Computed values

Within PBEsol, the Pd8GaTe2 (001) surface [P-1, triclinic] (t_film = 12.7 Å) is found to have a N(E) within ~0.2 eV of EF of 0.453 states/eV per atom.